Calculated properties

When decohesion at a (001) layer of tin atoms substituting for silicon in MoSi2 (I4/mmm) (C11b, Sn areal density 2.44 atoms/nm², i.e. 1 per 4 primitive cells of the cleavage plane, no net charge, cleavage between layers separated by 1.33 Å, symmetric Si termination) is calculated with r²SCAN, the traction at a rigid opening displacement of 2.2 Å is 4.70 GPa.